Computed values

RPBE on rescaled rev-vdW-DF2 geometries gives a single Zr dopant replacing a host atom 1.8 Å under the Cu(100) surface (remark: the same calculation in rev-vdW-DF2 missed its lab check on pure metals) a substitution energy (Zr taken from solid Zr, Cu returned to solid Cu) of 0.17 eV and a segregation energy (from the like site 5.4 Å deep, negative if this site is favored) of -0.12 eV.

RPBE on rescaled rev-vdW-DF2 geometries gives a single substitutional Rh impurity in the surface plane of W(100) (remark: the same calculation in rev-vdW-DF2 missed its lab check on pure metals; a whole plane shifted sideways, so it may depend on the slab's size) a substitution energy (Rh taken from solid Rh, W returned to solid W) of -1.24 eV and a segregation energy (from the like site 4.6 Å deep, negative if this site is favored) of -1.94 eV.

RPBE on r2SCAN geometries gives Na on W's site in amorphous Ru46W28N26 (mean over sites) (remark: not checked against measurements; a learned potential made the glass; only 2 sites gave a value) a substitution energy (against bulk Na and bulk W) of 1.68 eV.

r2SCAN+rVV10 on rescaled rev-vdW-DF2 geometries gives substitutional Br at a lattice site 3.4 Å below the ferromagnetic Ni(100) surface (remark: the same calculation in rev-vdW-DF2 missed its lab check on pure metals) a substitution energy (Br taken from gaseous HBr minus ½ H2, Ni returned to ferromagnetic solid Ni) of 3.05 eV and a segregation energy (from the like site 5.2 Å deep, negative if this site is favored) of -0.06 eV.